Simulation summary

zircon-type hafnium silicate, O monovacancy complexed with Si on the Hf site, charge state -1, total spin 1/2, approximate point group C1 / r²SCAN on HSE06 geometries / spin population summed over all Hf atoms: 0.02 electrons / spin population summed over all O atoms: 0.31 electrons / spin population summed over all Si atoms: 0.67 electrons
hexagonal lanthanum oxide, O monovacancy complexed with La-site Hf, q = 0, S = 1/2, 4-fold coordinated O site with a mean La–O distance of 2.39 Å, approximate Cs symmetry / r²SCAN on HSE06 geometries (remark: this charge is never the stable one) / spin population summed over all Hf atoms: 0.04 electrons / spin population summed over all La atoms: 0.60 electrons / spin population summed over all O atoms: 0.36 electrons
HfZrO4 (Pc), Mg on Hf's site next to N on O's site, polar orthorhombic phase, Hf and Zr in alternate (001) planes, charge +2, spin 1/2, on the O site with 2 Hf and 1 Zr at a mean 2.11 Å, about C1 symmetry / PBEsol on HSE06 geometries / spin population summed over all Hf atoms: 0.01 electrons / spin population summed over all Mg atoms: 0.01 electrons / spin population summed over all N atoms: 0.53 electrons / spin population summed over all O atoms: 0.42 electrons / spin population summed over all Zr atoms: 0.03 electrons
monoclinic hafnium oxide (P2_1/c), Hf-site Ti complexed with O-site N, defect charge 0, S = 1/2, O position (3 × Hf, d_avg = 2.08 Å), ~C1 point symmetry / r²SCAN on HSE06 geometries (remark: this charge is never the stable one) / spin population summed over all Hf atoms: 0.00 electrons / spin population summed over all N atoms: 0.83 electrons / spin population summed over all O atoms: 0.20 electrons / spin population summed over all Ti atoms: -0.03 electrons